According to r²SCAN, layered LiNbO2 has an average surface energy of the equilibrium crystal shape of 1.60 J m⁻², a fractional area of the dominant set of symmetry-equivalent faces on the Wulff polyhedron of 40 %, a flatness of the Wulff construction of 1.5, a Wulff shape elongation of 1, an equilibrium morphology sphericity of 0.87 and a formation energy of a 5 nm nanoparticle of -2.476 eV/atom.
At the r²SCAN level, N5 Ta4 [I4/m] shows an average surface energy of the equilibrium crystal shape of 1.60 J m⁻², a fractional area of the dominant set of symmetry-equivalent faces on the Wulff polyhedron of 60 %, a flatness of the Wulff construction of 1.02, a Wulff shape elongation of 1, an equilibrium morphology sphericity of 0.83 and a formation energy of a 5 nm nanoparticle of -1.108 eV/atom.
At the r²SCAN level, BaSrO2 [R-3m] shows an average surface energy of the equilibrium crystal shape of 0.47 J m⁻², a fractional area of the dominant set of symmetry-equivalent faces on the Wulff polyhedron of 100 %, a flatness of the Wulff construction of 1, a Wulff shape elongation of 1.01, an equilibrium morphology sphericity of 0.81 and a formation energy of a 5 nm nanoparticle of -2.760 eV/atom.
At the r²SCAN level, Be2 I1 Zr2 [P-6m2] (face: (0 0 1)) shows an average surface energy of the equilibrium crystal shape of 0.87 J m⁻², a fractional area of the dominant set of symmetry-equivalent faces on the Wulff polyhedron of 55 %, a flatness of the Wulff construction of 2.84, a Wulff shape elongation of 1, an equilibrium morphology sphericity of 0.78 and a formation energy of a 5 nm nanoparticle of -0.248 eV/atom.
At the r²SCAN+rVV10 level, Ba3 Nb8 O13 [I4/mmm] shows an average surface energy of the equilibrium crystal shape of 1.23 J m⁻², a fractional area of the dominant set of symmetry-equivalent faces on the Wulff polyhedron of 50 %, a flatness of the Wulff construction of 2.07, a Wulff shape elongation of 1 and a formation energy of a 5 nm nanoparticle of -2.582 eV/atom.
At the r²SCAN level, Hf1 N2 S2 Tb2 [Cmce] shows an average surface energy of the equilibrium crystal shape of 0.66 J m⁻², a fractional area of the dominant set of symmetry-equivalent faces on the Wulff polyhedron of 57 %, a flatness of the Wulff construction of 2.57, a Wulff shape elongation of 1, an equilibrium morphology sphericity of 0.76 and a formation energy of a 5 nm nanoparticle of -2.012 eV/atom.
According to r²SCAN, La1 Sb3 Sn1 Ti3 [Fmmm] has an average surface energy of the equilibrium crystal shape of 0.72 J m⁻², a fractional area of the dominant set of symmetry-equivalent faces on the Wulff polyhedron of 54 %, a flatness of the Wulff construction of 2.51, a Wulff shape elongation of 1.03, an equilibrium morphology sphericity of 0.79 and a formation energy of a 5 nm nanoparticle of -0.597 eV/atom.
According to r²SCAN+rVV10, Ba2Pt2BCl2 [I4/mmm] (face: (0 0 1)) has an average surface energy of the equilibrium crystal shape of 0.54 J m⁻², a fractional area of the dominant set of symmetry-equivalent faces on the Wulff polyhedron of 57 %, a flatness of the Wulff construction of 2.78, a Wulff shape elongation of 1, a formation energy of a 5 nm nanoparticle of -1.531 eV/atom and an area fraction of {001} facets in the Wulff shape of 57 %.
At the r²SCAN+rVV10 level, La1 Te4 Tl1 [P4/nbm] (face: (0 0 1)) shows an average surface energy of the equilibrium crystal shape of 0.41 J m⁻², a fractional area of the dominant set of symmetry-equivalent faces on the Wulff polyhedron of 36 %, a flatness of the Wulff construction of 1.71, a Wulff shape elongation of 1, an equilibrium morphology sphericity of 0.89 and a formation energy of a 5 nm nanoparticle of -0.784 eV/atom.
At the r²SCAN level, Ga1 O3 Tm1 [P-3c1] shows an average surface energy of the equilibrium crystal shape of 1.30 J m⁻², a fractional area of the dominant set of symmetry-equivalent faces on the Wulff polyhedron of 51 %, a flatness of the Wulff construction of 1 and a formation energy of a 5 nm nanoparticle of -2.935 eV/atom.
According to r²SCAN, F4 Pd1 Tl2 [P4/mmm] has an average surface energy of the equilibrium crystal shape of 0.11 J m⁻², a fractional area of the dominant set of symmetry-equivalent faces on the Wulff polyhedron of 51 %, a flatness of the Wulff construction of 1, a Wulff shape elongation of 1.14, an equilibrium morphology sphericity of 0.89 and a formation energy of a 5 nm nanoparticle of -1.699 eV/atom.
According to r²SCAN, C2 Tl2 Zr3 [R-3m] has an average surface energy of the equilibrium crystal shape of 0.97 J m⁻², a fractional area of the dominant set of symmetry-equivalent faces on the Wulff polyhedron of 46 %, a flatness of the Wulff construction of 2.07, a Wulff shape elongation of 1, an equilibrium morphology sphericity of 0.79 and a formation energy of a 5 nm nanoparticle of -0.509 eV/atom.